Calculated properties

## adsorbate-free IrO2(110), etch step SF6(g) → 3 F (each on 1 Ir) + SF3 (on 1 O) (SF6 breaking its S-F bond), surface unit cell of 1.20 nm²
RPBE//r²SCAN+rVV10 results
remark: not checked against measurements; a structure isn't fully relaxed; its electronic state is in doubt
reaction energy (from the separated reactants to the product): -3.21 eV

## Si(CH3)2(CHCH2)* → Si(CH3)(CHCH2)* + CH3* on the Al/Cu-terminated θ-CuAl2(101) surface
RPBE//rev-vdW-DF2 results
remark: not checked against measurements; the surface itself rearranges
reaction energy (each species adsorbed separately): 0.39 eV

## diamond cubic Si (Fd-3m), Te on Si's site next to Zn on Si's site, charge +1, spin 1/2, about Cs symmetry, nucleus: Si with 4 Si at 2.35 to 2.36 Å, 3.79 Å from the atom with the most spin, mean of 2 alike
r²SCAN on HSE06 geometries results
remark: probably depends on the cell's size; the isotropic part lacks core polarization
isotropic ²⁹Si hyperfine coupling a: -6.90 MHz
axial ²⁹Si hyperfine coupling b (A∥ = a + 2b): -2.81 MHz

## the aqueous cleavage of the B-N bond of B(NH2)2-NHB(NH2)2 (a cluster model of boron nitride) by acid hydrolysis with H3O⁺, 3 further explicit waters, etchant at 1 mol/L, associative path
ωB97M-V/SMD//B3LYP-D4 results
remark: this method missed its lab check
electronic energy of the product complex relative to the separated reactants: -118.7 kJ/mol

## Hf1 O4 Si1 (#141), F(O)-P(Si) associate, charge +1, spin 1/2, about Cs symmetry, nucleus: Si with 4 O at 1.62 to 1.65 Å, 2.71 Å from the atom with the most spin
HSE06 results
remark: this charge is never the stable one; the isotropic part lacks core polarization
isotropic ²⁹Si hyperfine coupling a: 16.9 MHz
axial ²⁹Si hyperfine coupling b (A∥ = a + 2b): -1.03 MHz

## a-LaAlO3, reaction Al-O + HCl → Al-Cl + H-O of one molecule with one Al-O bond, at a representative 1.73 Å Al–O bond, attacked Al coordinated by 4 O, leaving O by 2 Al and 2 La at 84°, 118° and 131° to the bond
PBE0-D3(BJ) on r²SCAN+rVV10 geometries results
remark: a learned potential made the glass; the molecule falls apart with no barrier; the attacked bond doesn't fully break
calculated gap of the cell at Γ (in the product): 5.86 eV

## the reaction SiBr(CH3)2* → Si(CH3)2* + Br* on W(110)
harmonic transition-state theory on rev-vdW-DF2 results
remark: this method missed its lab check on barriers
log10 of the forward rate constant in s⁻¹ (200 °C): 11.8
log10 of the forward rate constant in s⁻¹ (300 °C): 11.8
log10 of the forward rate constant in s⁻¹ (400 °C): 11.8
log10 of the backward rate constant in s⁻¹ (300 °C, per site at unit coverages): -13.1

## N2 Ta1 Ti1 (#141), bound O–vacancy pair, with the vacancy on the Ti site,, O surrounded by 1 Ti, 2 Ta and 3 N
r²SCAN results
remark: the real crystal is probably full of vacancies, unlike this ideal one
Bader charge of O: -1.05 e
Bader volume of O: 8.9 Å³

## aqueous-phase scission of the yttrium–oxygen bond in YCl2(H2O)-OY(OH)2(H2O) (a molecular model for Y2O3) by the F⁻ ion, microsolvated by 3 extra waters, 1 mol/L etchant, metal binds the entering ligand first
ωB97M-V/SMD//B3LYP-D4 results
remark: this method missed its lab check; the metal has fewer neighbors than in many solids, so may react far more easily than its film; the metal may hold too few waters; ωB97M-V's barriers on metals are below measured ones; forms with a further bridge, which can be much lower, were left out
gas-phase electronic part of the Gibbs energy barrier at 25 °C: 8.5 kJ/mol
continuum solvation part of the Gibbs energy barrier at 25 °C: 42.9 kJ/mol
zero-point part of the Gibbs energy barrier at 25 °C: -0.8 kJ/mol
thermal enthalpy part of the Gibbs energy barrier at 25 °C: -4.7 kJ/mol
entropic (-TΔS) part of the Gibbs energy barrier at 25 °C: 8.1 kJ/mol

## acetylacetone (enol) adsorbed on α-cristobalite SiO2(101) with 4.9 OCH3 per nm², adsorbed without dissociation, 0.61/nm²
rev-vdW-DF2//r²SCAN+rVV10 results
remark: not checked against measurements; distant slab atoms move, so it may depend on the cell's size
adsorption energy (negative if bound): -0.39 eV

## amorphous In-Ga-Zn oxide (In:Ga:Zn = 5:1:3), O atom (bonded to 3 In and 1 Ga; to 1 In and 2 Ga without the defect; 2.55 Å from the defect) at interstitial H (charge -1; as H on metal; nearest metals Zn at 1.7 Å, Zn at 1.9 Å, In at 2.3 Å, Ga at 2.4 Å and Zn at 3.1 Å)
HSE06 on r²SCAN geometries results
remark: such values missed their lab check; a learned potential made the glass; usually not the lowest form at this charge
quadrupole coupling C_Q of ¹⁷O: 3.27 MHz

## loss of the CF3C(O)CC(CF3)O ligand from adsorbed Rh(CF3C(O)CC(CF3)O)(CO)2, giving Rh(CO)2* + CF3C(O)CC(CF3)O*, on Rh(211)
rev-vdW-DF2 results
remark: the barrier may be too low, as DFT didn't follow the whole path
Rh-O distance in the transition state (breaking bond): 2.93 Å
magnitude of the transition state's imaginary frequency (rigid slab): 46 cm-1
net Bader charge on the adsorbate in the transition state: -1.23 e
zero-point correction to the forward barrier: -0.05 eV

## Ga2 O3 (#167), corundum structure, (0001)[2-1-10] shear, all other stress components relaxed
r²SCAN results
lowest phonon frequency (over a small supercell's wavevectors without the translations, negative if imaginary, at 14% shear strain): 2.45 THz

## Co (#225), Cu_Co-O_i pair, 108-site cell, d_pair = 3.95 Å, 1 host neighbor in common, CN(O–Co) = 6
r²SCAN results
remark: not checked against measurements; r2SCAN overstates cobalt's moment
binding energy (positive if they attract): -0.005 eV

## monoclinic (P21/c) Hf0.5Zr0.5O2 with La on 12.5% of the cation sites and compensating vacancies on 3.12% of the O sites, clamped to the polar phase's (111) plane at +2% biaxial strain, in its own lowest orientation, one quasi-random Hf14Zr14La4O62 cell
HSE06 on r²SCAN+rVV10 geometries results
remark: not checked against measurements; the polar phase is strongly distorted
highest filled level relative to the polar Pca21 film's (aligned at the anions): -0.07 eV
lowest empty level relative to the polar Pca21 film's (aligned at the anions): -0.26 eV

## gas-phase chlorination of CpRu(CO)2Et by TiCl4 to CpRu(CO)2Cl, with Ti(C2H5)Cl3 as coproduct
transition-state theory with Eckart tunneling on ωB97M-V//ωB97X-D3(BJ) results
remark: not checked against measurements
log10 of the reaction probability per collision (100 °C, high-pressure limit): -22.5
log10 of the reaction probability per collision (200 °C, high-pressure limit): -19.0
log10 of the reaction probability per collision (300 °C, high-pressure limit): -16.7
log10 of the reaction probability per collision (400 °C, high-pressure limit): -15.1